Simulation summary

Calculations on the initial uptake of HfCl4 after the inhibitor acetylacetone (enol) (100 Pa; a layer with a one-molecule gap in each cell wherever it stays) on bare Cu(111) as against amorphous Ta2O5 with 4.7 × 10¹⁴ OH/cm² (precursor at 10 Pa) with transition-state theory on optB88-vdW//r²SCAN+rVV10 (no better than guessing on published processes) (remark: r2SCAN+rVV10 missed its lab check on sticking probabilities; first steps on ideal surfaces, not a film's selectivity; one patch of a glass that a learned potential made; the limits are for a further step that takes 1 s or no time; the slab has a lower form; this approach missed its lab check on selectivity; uptake on Cu(111) may be too high) yield a minimum log10 ratio of the uptake rate on Cu(111) to that on Ta2O5 at 150 °C of -8.1 and an upper bound on log10 of the uptake-rate ratio, Cu(111) to Ta2O5, at 150 °C of 0.0.